First-principles data

Crystal  Symmetry  Functional  Field gradient Vzz (Ni) [×10²¹ V/m²]  Field gradient's asymmetry (Ni)  Quadrupole coupling size (Ni) [MHz]  Highest NQR line (Ni) [MHz]  Field gradient Vzz (Ge) [×10²¹ V/m²]  Field gradient's asymmetry (Ge)
SmNi2Ge2  I4/mmm  DFT (r2SCAN)  0.55  0.00  2.14  1.07  8.52  0.00